Within r²SCAN, Nb2Cu2GeSi (space group P4mm) is found to have a σ_abs/V for a small spherical nanoparticle in water at λ = 400–700 nm of 12 μm²/μm³ and a σ_abs/V for a small spherical nanoparticle in water at λ = 700–1350 nm of 4.5 μm²/μm³.
BaAlSn (space group P-6m2, no. 187) was studied in r²SCAN, where its σ_abs/V for a small spherical nanoparticle in water at λ = 400–700 nm equals 13 μm²/μm³ and its σ_abs/V for a small spherical nanoparticle in water at λ = 700–1350 nm equals 7.0 μm²/μm³.
Within r²SCAN, Y2NiPd3Al4 (space group P-4m2, no. 115) is found to have a σ_abs/V for a small spherical nanoparticle in water at λ = 400–700 nm of 32 μm²/μm³ and a σ_abs/V for a small spherical nanoparticle in water at λ = 700–1350 nm of 4.8 μm²/μm³.
Within r2SCAN+rVV10, SnGeSb2 (space group R-3m, no. 166) is found to have a σ_abs/V for a small spherical nanoparticle in water at λ = 400–700 nm of 4.7 μm²/μm³ and a σ_abs/V for a small spherical nanoparticle in water at λ = 700–1350 nm of 1.1 μm²/μm³.
Within r²SCAN, Zr3Tc2Au (space group P4/mmm, no. 123) is found to have a σ_abs/V for a small spherical nanoparticle in water at λ = 400–700 nm of 9.5 μm²/μm³ and a σ_abs/V for a small spherical nanoparticle in water at λ = 700–1350 nm of 4.8 μm²/μm³.
Within r²SCAN, TiVFe2 (space group Fm-3m) is found to have a σ_abs/V for a small spherical nanoparticle in water at λ = 400–700 nm of 13 μm²/μm³ and a σ_abs/V for a small spherical nanoparticle in water at λ = 700–1350 nm of 5.3 μm²/μm³.
V3Cr2Rh (space group P4/mmm, no. 123) was studied in r²SCAN, where its σ_abs/V for a small spherical nanoparticle in water at λ = 400–700 nm equals 8.0 μm²/μm³ and its σ_abs/V for a small spherical nanoparticle in water at λ = 700–1350 nm equals 3.8 μm²/μm³.
Mg7Zn3 (space group P6_3mc, no. 186) was studied in r²SCAN, where its σ_abs/V for a small spherical nanoparticle in water at λ = 400–700 nm equals 7.1 μm²/μm³ and its σ_abs/V for a small spherical nanoparticle in water at λ = 700–1350 nm equals 1.8 μm²/μm³.
Within r²SCAN, Rh3Cu7 (space group C2/m, no. 12) is found to have a σ_abs/V for a small spherical nanoparticle in water at λ = 400–700 nm of 15 μm²/μm³ and a σ_abs/V for a small spherical nanoparticle in water at λ = 700–1350 nm of 3.5 μm²/μm³.
BaCaAu2Ga2 (space group P-3m1, no. 164) was studied in r²SCAN, where its σ_abs/V for a small spherical nanoparticle in water at λ = 400–700 nm equals 34 μm²/μm³ and its σ_abs/V for a small spherical nanoparticle in water at λ = 700–1350 nm equals 5.4 μm²/μm³.
Within r²SCAN, YMg4Au5 (space group P4/mmm, no. 123) is found to have a σ_abs/V for a small spherical nanoparticle in water at λ = 400–700 nm of 17 μm²/μm³ and a σ_abs/V for a small spherical nanoparticle in water at λ = 700–1350 nm of 2.7 μm²/μm³.
Within r²SCAN, UHO (space group F-43m, no. 216) is found to have a σ_abs/V for a small spherical nanoparticle in water at λ = 400–700 nm of 24 μm²/μm³ and a σ_abs/V for a small spherical nanoparticle in water at λ = 700–1350 nm of 14 μm²/μm³.
TaRu2Pd (space group P4/mmm, no. 123) was studied in r²SCAN, where its σ_abs/V for a small spherical nanoparticle in water at λ = 400–700 nm equals 7.4 μm²/μm³ and its σ_abs/V for a small spherical nanoparticle in water at λ = 700–1350 nm equals 4.0 μm²/μm³.
Within r²SCAN, Ca2CuGa3 (space group Cm) is found to have a σ_abs/V for a small spherical nanoparticle in water at λ = 400–700 nm of 15 μm²/μm³ and a σ_abs/V for a small spherical nanoparticle in water at λ = 700–1350 nm of 5.4 μm²/μm³.
ZrTi4 (space group I4/m, no. 87) was studied in r²SCAN, where its σ_abs/V for a small spherical nanoparticle in water at λ = 400–700 nm equals 15 μm²/μm³ and its σ_abs/V for a small spherical nanoparticle in water at λ = 700–1350 nm equals 4.8 μm²/μm³.
Within r²SCAN, SrMgAgAu2 (space group I-4m2, no. 119) is found to have a σ_abs/V for a small spherical nanoparticle in water at λ = 400–700 nm of 34 μm²/μm³ and a σ_abs/V for a small spherical nanoparticle in water at λ = 700–1350 nm of 5.5 μm²/μm³.